According to r2SCAN with half a core hole, an O atom (neighbours In at 2.06 Å (which has 5 O), In at 2.10 Å (5 O), In at 2.12 Å (5 O), Zn at 2.23 Å (5 O)) in amorphous InGaZnO4 of low density (5.53 g/cm³) (defect-free, quenched sample 4, 1 eV broadening, energy scale calibrated to ZnO's measured peak) (remark: not checked against measurements; a learned potential made the glass) has a peak cross-section of the O K-edge absorption (1st of 4 peaks) of 1.05 Mb, a peak cross-section of the O K-edge absorption (2nd of 4 peaks) of 0.96 Mb, a peak cross-section of the O K-edge absorption (3rd of 4 peaks) of 0.83 Mb and a peak cross-section of the O K-edge absorption (4th of 4 peaks) of 0.63 Mb.